First-principles data

[r2SCAN meta-GGA] K2InH5 (P4/mmm): mean electron mass = 0.41 electron masses
[GGA-PBEsol] Ag4CuSi (P4/mmm): energy of formation = 0.27 eV per atom
[AM05] BaCaZn2Sn2 (P-3m1) (remark: doubtful: it relaxed to a cell whose proportions differ from the given one's by over 8%): energy of formation = -0.52 eV per atom
[B3LYP] cinnabar (HgS) (P3221): calculated smallest direct gap = 2.540 eV [experimental value: band gap 2.1 eV (red HgS)]
[DFT-LDA] Mo3In (P4/mmm): density of states within about 0.2 eV of the Fermi level = 0.686 states/eV per atom, mean Fermi velocity = 3.194 10⁵ m/s
[HSE06+D3] 3R-molybdenum diselenide, uniaxial strain ∥ [11-20]: -3%: volume = 19.8 Å³ per atom
[HSE06 hybrid DFT] Sc2RuIr (Cmmm): volume = 16.3 Å³ per atom
[r2SCAN meta-GGA] LiIrBi2O6 (R3), -1.2% (11-20) biaxial strain: volume = 12.4 Å³ per atom
[HSE06 hybrid DFT] IrPtAl2 (Cmmm): density of states within about 0.2 eV of the Fermi level = 0.178 states/eV per atom, mean Fermi velocity = 11.36 10⁵ m/s, shear modulus (Hill average) = 106.5 GPa, Young's modulus (Hill average) = 276.6 GPa, Poisson's ratio (Hill average) = 0.299, longitudinal speed of sound in a polycrystal = 5.296 km/s
[GGA-PBEsol] LaRhP (P-6m2): resistivity at 300 K = 71.9 μΩ cm
[GGA-PBEsol] Mg3GeC2N6 (C2/m): mean electron mass = 0.67 electron masses
[GGA-PBEsol] TaNb2Co6Cu3 (Immm): energy of formation = -0.11 eV per atom
[HISS] TiWPtAl3 (Amm2), uniaxial [010] strain of -3%, laterally clamped: calculated band gap = 0.00 eV
[mBEEF] Li3BiS4 (I-42m): hole mass (harmonic mean over directions) = 0.753 m_e
[HISS] LiSrTlCl6 (P312): calculated band gap = 3.70 eV
[GGA-PBEsol] ordered Si0.3Ge0.7 (R3m), -1% (0001) biaxial strain: volume = 21.5 Å³ per atom